DFT results

Calculations on N7Sc7Ta2 [No. 139] with r2SCAN yield an E_form of -1.84 eV per atom.
Calculations on Na26Nb7O32Sc [No. 1] with HSE06 yield a computed lowest direct bandgap of 4.37 eV.
Calculations on an interstitial helium atom in La2O7Si2 [No. 11] with r2SCAN yield a single-atom helium binding energy in the host of -0.37 eV, a relaxation volume Ω_rel of an interstitial helium atom of 2.0 Å3 and a change in the cell's net magnetic moment due to a single helium interstitial of 0.00 Bohr magnetons.
With r2SCAN+rVV10, we obtain for Bi2Cs2Na2S3Te [No. 7] a G of 7 GPa and a Young's modulus of 17 GPa.
With HSE06, we obtain for O17Sr12Tl10 [No. 12] a computed band gap in the presence of spin-orbit coupling of 2.74 eV and an energy above the convex hull of competing phases of 16 meV atom⁻¹.
Calculations on a (001)-oriented surface of As4Si2Zr3 [No. 25] (slab: large) with RPBE yield an adsorption energy of atomic hydrogen at the GGA-RPBE level of -0.25 eV.
Calculations on Mn2O6Ti [No. 58] with r2SCAN yield a bulk modulus of 247 GPa.
Calculations on AlLiTe2 [No. 33] with HSE06+D3 yield a computed band gap in the presence of spin-orbit coupling of 2.78 eV and an energy above the convex hull of competing phases of -44 meV atom⁻¹.
Calculations on AgAlS6Te2Zn6 [No. 8] with r2SCAN's harmonic phonons, and in part a learned potential's expansion of a structure that it relaxed and DFT didn't yield a ΔEg(ZPR) with r²SCAN phonons of -110 meV, a band gap renormalization at 300 K relative to the static lattice (r2SCAN phonons) of -204 meV and a slope of Eg(T) near 300 K with phonons from r2SCAN of -0.478 meV/K.
With r2SCAN+rVV10, we obtain for a (0001)-oriented surface of As3Ca2Sr3 [No. 193] a vacuum work function of 1.98 eV.
Calculations on an interstitial copper atom in Cd14GeSe16 [No. 121] with r2SCAN+rVV10 yield a relaxation volume Ω_rel of an interstitial copper atom of 14.6 Å3 and a change in the cell's net magnetic moment due to a single copper interstitial of 0.93 Bohr magnetons.
With r2SCAN+U+rVV10, we obtain for Cu2Si3O7 [Cmc21] a D_calc of 3.03 g cm⁻³ and an energy above the convex hull of competing phases of 85 meV atom⁻¹.
With r2SCAN+rVV10, we obtain for CsHg [No. 2] a G of 3 GPa and a Young's modulus of 9 GPa.
Calculations on AsRh2Si [No. 31] with r2SCAN yield a computed energy band gap of 0.00 eV.
With r2SCAN+rVV10, we obtain for Nb2SbTi4Zn [No. 47] a max. atomic moment of 0.66 Bohr magnetons, a saturation magnetization of 0.00 T, an absolute value of the spin polarization at EF of 0.00 % and a magnetic energy difference ΔE = E_other − EFM (lowest-energy other order) of -17.5 meV per magnetic atom.
Calculations on Mg10Al3O4(NH)2(CN2)8F [No. 160] with r2SCAN+rVV10 yield a D_calc of 2.62 g cm⁻³, an energy above the convex hull of competing phases of 69 meV atom⁻¹ and an E_coh per atom of 5.46 eV per atom.
With r2SCAN, we obtain for O7Sb2Si2 [No. 12] a D_calc of 4.66 g cm⁻³, an energy above the convex hull of competing phases of 138 meV atom⁻¹ and an E_coh per atom of 5.27 eV per atom.
Calculations on a neutral nitrogen vacancy defect in Ca2HgN2 [No. 139] (N-rich) with r2SCAN+rVV10 yield a ΔEf of 0.32 eV.
With band alignment in G0W0 (on r2SCAN's bands), we obtain for a (110)-oriented surface of FRb3Te [No. 221] a G0W0 ionization potential of the most stable surface of 3.70 eV and an electron affinity from one-shot GW of -0.67 eV.
With r2SCAN+rVV10, we obtain for Ba2La3Zn4 [I4/mmm] an E_form of -0.24 eV per atom.
Calculations on AsBiO5 [No. 9] with r2SCAN+rVV10 yield an atomic volume of 12.2 Å^3/atom.
Calculations on Al4Mo31Rh5 [No. 129] with r2SCAN yield a computed energy band gap of 0.00 eV.
With r2SCAN, we obtain for ScPtP [Pnma] an atomic volume of 15.8 Å^3/atom.
With r2SCAN+U, we obtain for a (001)-oriented surface of Al3O6V [No. 2] a surface energy of 1.71 J m-2.
With PBEsol, we obtain for CaGe2Os2 [No. 139] a G of 55 GPa and a Young's modulus of 146 GPa.
With r2SCAN, we obtain for Ga6GeMgP8 [No. 121] a computed energy band gap of 1.66 eV.
Calculations on HO13P3Yb5 [No. 173] with HSE06 yield a computed energy band gap of 2.12 eV.
Calculations on B2LuNi3 [No. 65] with r2SCAN yield a D_calc of 9.73 g cm⁻³, an energy above the convex hull of competing phases of 15 meV atom⁻¹, an E_coh per atom of 5.64 eV per atom and a DOS at the Fermi level of 0.51 per eV per atom.
With r2SCAN, we obtain for AlB4Fe3 [No. 47] a max. atomic moment of 2.14 Bohr magnetons, a saturation magnetization of 0.88 T, an absolute value of the spin polarization at EF of 2 % and a magnetic energy difference ΔE = E_other − EFM (lowest-energy other order) of 24 meV per magnetic atom.
With r2SCAN, we obtain for BiPbPd [No. 198] an E_form of -0.15 eV per atom.
Calculations on the (011) surface of Zn24Be7PtTe32 [C2] with r2SCAN yield a surface energy of 0.32 J m-2.
With r2SCAN, we obtain for a (0001)-oriented surface of AuC2V3 [No. 166] a surface energy of 0.77 J m-2.